HfNaO6SbSr (F-43m) was studied in r2SCAN shifted to the HSE06 gap, where its long-wavelength refractive index equals 1.87, its electronic contribution to the dielectric constant equals 3.49, its optical constant n at 589 nm equals 1.90, its Abbe coefficient equals 47, its direct absorption edge (α = 1 μm⁻¹) equals 6.40 eV and its theoretical absorption threshold measured from the band-gap energy equals 0.94 eV.